Simulation summary

Within r2SCAN meta-GGA, FeCr₂V₃ [P4/mmm, No. 123] is found to have a G-modulus of 86.4 GPa, a modulus of elasticity of 213 GPa, a Poisson ratio of 0.23, a theoretical density of 6.83 g/cc, a bulk modulus of 133 GPa and a universal anisotropy of 0.46.
Within r2SCAN meta-GGA, Ga₇IrBa₂ [P4̄m2, No. 115] is found to have a mean Bader charge on barium atoms of 1.22 e, a mean Bader charge on iridium atoms of -1.15 e and a mean Bader charge on gallium atoms of -0.18 e.
MnBC₅O₅Cl₂ [Fdd2, No. 43] was studied in r2SCAN+U+rVV10, where its average Bader volume of Mn equals 8.4 Å^3, its average Bader volume of B equals 6.5 Å^3, its average Bader volume of C equals 9.9 Å^3, its average Bader volume of O equals 19.4 Å^3 and its average Bader volume of Cl equals 32.6 Å^3.
Ta₃Y₇O₁₈ [P1̄, No. 2] was studied in r2SCAN meta-GGA, where its Y 4d electron count per atom (filled states) equals 1.1, its centroid of the occupied Y 4d PDOS (E_VBM = 0) equals -2.60 eV, its Ta 5d electron count per atom (filled states) equals 2.3, its centroid of the occupied Ta 5d PDOS (E_VBM = 0) equals -3.98 eV, its O 2p electron count per atom (filled states) equals 4.9 and its centroid of the occupied O 2p PDOS (E_VBM = 0) equals -2.20 eV.